Compound & Case & Functional & Remark & Energy barrier for the surface reaction from the adsorbed initial state [eV] & Transition-state energy referenced to the vapor-phase reactant [eV] \\
\hline
dissociation of adsorbed Rh(CH₂CHCH₂)₃ into adsorbed Rh(CH₂CHCH₂)₂(CH₂CHCH) and H on O-precovered Rh(211) (7.9 O atoms per nm²) & 1.78 nm² cell & rev-vdW-DF2 & this method missed its lab check on clean surfaces' barriers & 0.36 & -1.58 \\